crystal & space group & system & functional & result \\
\hline
TiMoHfN3 & P-3m1, #164 & - & r²SCAN & formation energy -1.33 eV/atom \\
NiTiLaAs2 & I-4m2, #119 & at the lattice parameters of SrTiNiAs2 & SCAN & density of states N(E) averaged over approximately EF ± 0.2 eV 0.965 states/eV per atom \\
double perovskite tricalcium tungstate & - & - & HSEsol+SOC & computed minimum direct energy gap 4.893 eV \\
Zn4MgSSe4 & I-4m2, #119 & uniaxially strained by -2% along [001] & HSE06 & volume per atom 23.0 A^3/atom \\